Computed values

At the GGA-PBE level, zinc-blende aluminum phosphide (space group F$\bar{4}$3m) (-0.5% (001) biaxial strain) shows a hole mass (harmonic mean over directions) of 0.354 m_e.
According to DFT-LDA, B$_2$GaN$_2$P (space group I$\bar{4}$m2) has a hole mass (harmonic mean over directions) of 0.333 m_e, a shear modulus (Hill average) of 171.7 GPa, a Young's modulus (Hill average) of 410.7 GPa, an elastic constant C11 of 470.3 GPa and an elastic constant C12 of 41.70 GPa.
At the DFT-LDA level, In$_2$N$_3$Sc (space group P$\bar{3}$m1) (remark: doubtful) shows a hole mass (harmonic mean over directions) of 0.419 m_e.
According to GGA-PBEsol, PbSr$_3$Te$_4$ (space group Pm$\bar{3}$m) has a hole mass (harmonic mean over directions) of 0.379 m_e, a shear modulus (Hill average) of 21.05 GPa, a Young's modulus (Hill average) of 53.13 GPa, a highest zone-centre vibration of the computed cell of 132.6 cm⁻¹, a Poisson's ratio (Hill average) of 0.262 and a longitudinal speed of sound in a polycrystal of 3.380 km/s.
According to DFT-LDA, α-quartz silica (space group P3$_1$21) (+2% (0001) biaxial strain, out-of-plane dimension fixed) (remark: doubtful) has a hole mass (harmonic mean over directions) of 3.711 m_e.
At the vdW-DF level, Ga2AlP2N (space group Cm) (remark: doubtful) shows a hole mass (harmonic mean over directions) of 0.529 m_e.
According to r²SCAN, CP$_2$Sr (space group R$\bar{3}$m) has a hole mass (harmonic mean over directions) of 0.300 m_e.
At the MS2 level, MgZn2O3 (space group I4/mmm) (-2.25% uniaxial strain along [001]) shows a hole mass (harmonic mean over directions) of 1.080 m_e, an energy relative to the unstrained cell of 2.841 meV/atom and a uniaxial stress, positive in tension of -4.667 GPa.
At the r²SCAN level, CsAu3Te2 (space group P-3m1) (on the lattice of CsAu3Se2) shows a hole mass (harmonic mean over directions) of 0.513 m_e.
At the GGA-PBEsol level, zinc-blende GeSi (+1% (001) biaxial strain, out-of-plane dimension fixed) shows a hole mass (harmonic mean over directions) of 0.135 m_e, an energy relative to the unstrained cell of 2.432 meV/atom and a mean in-plane stress, positive in tension of 1.852 GPa.
According to r²SCAN, BGaP$_2$ (space group P3m1) has a hole mass (harmonic mean over directions) of 0.319 m_e, a shear modulus (Hill average) of 84.27 GPa, a Young's modulus (Hill average) of 201.6 GPa, an elastic constant C11 of 220.1 GPa and an elastic constant C12 of 49.57 GPa.
According to GGA-PBEsol, Al$_2$N$_4$ScY (space group R3m) (remark: doubtful: the gap is so narrow that the bands may be inverted) has a hole mass (harmonic mean over directions) of 0.411 m_e.
According to GGA-PBE, BGa$_3$P$_4$ (space group P$\bar{4}$3m) has a hole mass (harmonic mean over directions) of 0.301 m_e, a shear modulus (Hill average) of 60.52 GPa, a Young's modulus (Hill average) of 149.3 GPa, a highest zone-centre vibration of the computed cell of 563.0 cm⁻¹, an energy of mixing from BP and GaP in the F-43m structure of 144.3 meV/atom and a Poisson's ratio (Hill average) of 0.233.
At the SCAN level, C$_2$HfSi (space group R3m) (-1.2% (0001) biaxial strain) (remark: doubtful) shows a hole mass (harmonic mean over directions) of 1.158 m_e.
According to GGA-PBEsol, InN$_2$Sc (space group R3m) (remark: doubtful) has a hole mass (harmonic mean over directions) of 0.937 m_e.
At the GGA-PBEsol level, Hf$_3$Ni$_4$Sn$_4$Ti (space group P$\bar{4}$3m) shows a hole mass (harmonic mean over directions) of 0.654 m_e, a shear modulus (Hill average) of 81.28 GPa, a Young's modulus (Hill average) of 204.2 GPa, a highest zone-centre vibration of the computed cell of 245.5 cm⁻¹, an energy of mixing from HfNiSn and TiNiSn in the F-43m structure of 7.696 meV/atom and a Poisson's ratio (Hill average) of 0.256.
According to GGA-PBEsol, zinc-blende boron phosphide (space group F$\bar{4}$3m) (6 GPa) has a hole mass (harmonic mean over directions) of 0.278 m_e.
According to GGA-PBE, rock-salt strontium sulfide (+3.6% (001) biaxial strain) has a hole mass (harmonic mean over directions) of 0.543 m_e.
According to r²SCAN, NaN3 (space group R-3m) (+2% uniaxial strain along [11-20]) (remark: doubtful: the cells may differ in a second way, such as a distortion that only some of them made, so their differences needn't come from the stated change) has a hole mass (harmonic mean over directions) of 2.259 m_e, an energy relative to the unstrained cell of -1.733 meV/atom and a uniaxial stress, positive in tension of 0.153 GPa.
At the DFT-LDA level, zinc-blende GaP (space group F-43m) shows a hole mass (harmonic mean over directions) of 0.201 m_e. In the lab, GaP (F-43m) shows a hole mass of 0.6 m_e (cubic).
According to GGA-PBE, silicon carbide (space group P3m1) (5 GPa) has a hole mass (harmonic mean over directions) of 0.580 m_e. In the lab, SiC (6H, P63mc) at ambient pressure shows a hole mass of 1 m_e (single overall value).
At the GGA-PBEsol level, zinc selenide (+1.5% (001) biaxial strain) shows a hole mass (harmonic mean over directions) of 0.207 m_e, an energy relative to the unstrained cell of 2.254 meV/atom and a mean in-plane stress, positive in tension of 1.126 GPa. In the lab, unstrained ZnSe (F-43m) shows a hole mass of 0.6 m_e (density-of-states).
According to DFT-LDA, ZnTe (space group F-43m) (at 1.5 GPa) has a hole mass (harmonic mean over directions) of 0.190 m_e. When ZnTe (F-43m) at ambient pressure is measured, the hole mass is 0.6 m_e (300 K).
According to GGA-PBEsol, MgS$_3$Ti (space group R$\bar{3}$) has a hole mass (harmonic mean over directions) of 0.468 m_e.